With PET-OMAD-S (machine-learned potential), we obtain for BaAs in No. 12 a V/N of 32.2 Å3/atom.
Calculations on chalcopyrite AlCuTe2 (+3% biaxial (100) strain at constant perpendicular cell length) with MACE-MPA-0+D3(BJ) (machine-learned potential) yield an energy relative to the unstrained structure of 17.51 meV per atom and a mean in-plane stress (negative in compression) of 3.219 GPa.
With HSEsol, we obtain for LiPd2Pt in No. 123 a C13 of 155.7 GPa, a C33 of 225.8 GPa, a C44 of 93.50 GPa, a Poisson's ratio νH in the Hill approximation of 0.343, an isotropic aggregate VP of 4.399 km s⁻¹ and an aggregate shear-wave velocity VS of 2.148 km s⁻¹.
Calculations on GaLuB2O6 in No. 148 with DFT-LDA yield a formation energy per atom of -2.92 eV atom⁻¹.